α-quartz SiO2(0001) with 9.7 geminal silanols per nm², after 9.7 exchanges per nm² of OH for Cl, one impact of a neutral 50 eV Ar atom, incident along the normal, on a line that passes 1.93 Å from Cl 0.7 Å above the top and 0.54 Å from O 1.4 Å below the top, slab at 0 K, at the moment of the greatest force on the projectile by RPBE on r2SCAN geometries (remark: not checked against measurements; one trajectory, not a mean) => potential energy with respect to the substrate at rest and the projectile at infinite separation 20.98 eV